β-mercury(II) chromate
functional: r²SCAN
E$_f$: -1.33 eV per atom

ordered Mg$_{0.5}$Cd$_{0.25}$Zn$_{0.25}$Se (I$\bar{4}$2m, No. 121)
functional: HSE
E$_f$: -1.11 eV per atom

CuGaSeS (I2$_1$2$_1$2$_1$, No. 24)
functional: r²SCAN
E$_f$: -0.64 eV per atom

Ho2NiAl8 (P4/mmm)
functional: r²SCAN
E$_f$: -0.48 eV per atom

W$_{23}$Rh$_{48}$Si (Pm, No. 6)
functional: r²SCAN
E$_f$: -0.27 eV per atom

RbLaW$_2$O$_8$ (rubidium lanthanum tungstate) (C2/m, No. 12)
functional: r²SCAN
E$_f$: -2.77 eV per atom

Zn$_2$Ga$_2$O$_5$ (R3m, No. 160)
functional: HSE
E$_f$: -1.72 eV per atom

Fe7Ni2 (P-3m1)
functional: r²SCAN
E$_f$: -0.04 eV per atom

ordered PbZr$_{0.625}$Ti$_{0.375}$O$_3$ (I4mm, No. 107), NM calculation
functional: r²SCANh
E$_f$: -2.64 eV per atom

Zr$_9$Cu$_2$Bi$_6$ (P312, No. 149), NM calculation
functional: r²SCAN+rVV10
E$_f$: -0.48 eV per atom

SrBi$_2$O$_6$ (P$\bar{3}$1m, No. 162)
functional: r²SCAN
E$_f$: -1.49 eV per atom

LuZnGaO$_4$ (R3m, No. 160)
functional: r²SCAN
E$_f$: -2.58 eV per atom

Ag2MgGeTe4 (I-4)
functional: r²SCAN
E$_f$: -0.33 eV per atom

BaSrLaBiO$_6$ (P$\bar{1}$, No. 2)
functional: r²SCAN
E$_f$: -2.59 eV per atom

ordered Mg$_{0.25}$Cd$_{0.75}$Te (Amm2, No. 38)
functional: r²SCAN
E$_f$: -0.69 eV per atom

Fe$_2$WO$_6$ (Pbcn, No. 60)
functional: r²SCAN+U
E$_f$: -1.91 eV per atom

Ba5Ag6 (Cmmm)
functional: r²SCAN
E$_f$: -0.26 eV per atom

MnCoGa (P4/nmm)
functional: r²SCAN
E$_f$: -0.22 eV per atom

Mg$_4$Hg$_3$PbSi$_8$P$_{16}$ (I$\bar{4}$, No. 82)
functional: r²SCANh
E$_f$: -0.30 eV per atom

Ba$_3$AlO$_5$ (Pnma, No. 62)
functional: r²SCAN
E$_f$: -2.85 eV per atom

Ca$_3$SbN (Pm$\bar{3}$m, No. 221)
functional: HSE
E$_f$: -1.16 eV per atom

ordered AgAlTe$_{0.5}$Se$_{1.5}$ (C2, No. 5)
functional: r²SCAN+rVV10
E$_f$: -0.62 eV per atom

Ca2Sb2O7 (Imma)
functional: r²SCAN
E$_f$: -2.35 eV per atom

hexagonal magnesium diboride
functional: r²SCAN+rVV10
E$_f$: -0.19 eV per atom
expt.: formation enthalpy -0.192 eV/atom (298 K)